Simulation summary

Sc$_{2}$CoCuSn$_{2}$ (space group P3m1)
functional: LDA
mean atomic volume: 17.3 A^3/atom

tetratantalum hafnium pentacarbide (HfTa$_{4}$C$_{5}$) (space group I4/m)
functional: r2SCAN
computed bandgap energy: 0.00 eV

PaPt$_{8}$ (space group I4/mmm)
functional: r2SCAN
mean atomic volume: 16.5 A^3/atom

Lu$_{11}$Y$_{12}$ZrO$_{26}$(O$_{2}$)$_{11}$(001) surface (space group P1)
functional: r2SCAN
surface energy γ: 1.11 J m⁻²

silver tellurite (Ag$_{2}$TeO$_{3}$) (space group P2$_{1}$/c)
functional: r2SCAN
self-trapped electron level depth: 1.14 eV
energy gain on self-trapping of an excess electron: 0.23 eV
E$_{ST}$ (electron localised on a metal or metalloid): 0.23 eV

AgCrZrS$_{4}$ (space group Imma)
functional: r2SCANh
computed direct band gap: 1.44 eV
density ρ: 4.37 g cm⁻³
ΔE vs. competing phases: 7 meV per atom

Pd$_{8}$C (space group Fm$\bar{3}$m)
functional: r2SCAN
density ρ: 11.20 g cm⁻³
E$_{coh}$: 4.42 eV per atom
DOS at the Fermi level: 0.616 per eV per atom

MgInGaS$_{4}$ (space group I$\bar{4}$)
functional: r2SCAN+rVV10
formation enthalpy: -1.03 eV per atom

bismuth tantalate (BiTaO$_{4}$) (space group P$\bar{1}$)
functional: G0W0@r2SCAN (with r2SCAN's spin-orbit coupling added)
computed direct bandgap E$_{g}$,dir (G0W0 with SOC): 4.16 eV
computed difference between the direct and fundamental band gaps (G0W0+SOC): 0.00 eV

Pd4Au3Pb (space group Fmmm), interstitial H
functional: r2SCAN
H–host binding energy for a single guest atom: -0.33 eV
ΔV$_{rel}$(H_i): 4.1 Å^3
M$_{tot}$(host cell + one H atom) − M$_{tot}$(host cell): 0.00 μ_B

NbVMo$_{2}$B$_{4}$ (space group Amm2)
functional: r2SCAN
B$_{0}$: 300 GPa

In2TeS4 (space group I4/m)
functional: r2SCAN
electronic part of the relative permittivity at the r²SCAN level: 7.31